DFT results

At the TASK on r2SCAN geometries level, cubic ZnS (F-43m) with a 6.25% Ga fraction on the Zn sublattice (1.6×10²¹ cm⁻³) (periodically repeated neutral dopants, lattice constants fixed at the undoped r2SCAN values, no SOC) (remark: not checked against measurements) shows a computed mean energy of the majority-spin Ga s level in the gap above the valence band edge of 2.85 eV, a computed lower edge of the majority-spin Ga s in-gap level relative to the valence band maximum of 2.73 eV, a computed upper edge of the majority-spin gallium s level in the band gap above the valence-band maximum of 2.89 eV, an occupation of the majority-spin Ga s level in the band gap of 100 % and a majority-spin Ga s gap-level weight on Ga of 41 %.